Calculated properties

- pyrochlore Lu2V2O7 in Fd-3m: r2SCAN+U vibrational free energy (50 K) 61 meV/atom, vibrational free energy (100 K) 59 meV/atom, vibrational free energy (200 K) 48 meV/atom, vibrational free energy (298 K) 28 meV/atom, vibrational free energy (600 K) -67 meV/atom, vibrational free energy (1000 K) -250 meV/atom